DFT results

| formula | symmetry | system | functional | remark | result |
|---|---|---|---|---|---|
| zinc blende indium phosphide | #216 | H at an interstitial site (H_i), charge -1 | HSE06 hybrid DFT | rough, as an atom is too loosely held to be harmonic; rough, as it relaxed to another structure than r2SCAN's; that move may be an artifact of one k-point | H–In stretching force constant for the nearest In atom 1.9 eV/Å²; radial force constant k_r between H and each of the 2nd to 3rd closest neighbouring In atoms -0.7 eV/Å²; spring constant along the line from hydrogen to the 4th closest indium atom -0.7 eV/Å²; H–P stretching force constant for the 2 nearest P neighbors 1.3 eV/Å²; k_stretch(H–P) for the 3rd nearest P 1.3 eV/Å²; spring constant along the line from hydrogen to the 4th closest phosphorus atom 0.8 eV/Å² |
| zinc-blende InAs | F-43m | H on As's site, charge +2, H relaxed off the site, like an interstitial beside a vacancy | DFT (PBEsol) | the host's gap nearly or wholly closes in this functional | H–In bond-stretching force constant k (2 closest In among the neighbours of H and of its original site) 0.7 eV/Å²; H–In stretching force constant for the 3rd to 4th nearest In among the neighbors of H and of its initial site -0.2 eV/Å² |